[DFT (r2SCAN)] C1 Cs1 F1 O3 Sr1 [P-6m2, No. 187], -2% (11-20) biaxial strain: theoretical band gap = 4.95 eV
[DFT (r2SCAN)] Pt5 Rh2 [C2/m, No. 12], +2% uniaxial deformation along [100]: distance from Pt to its farthest first-shell neighbor = 2.840 Å, average lateral strain = -0.746 %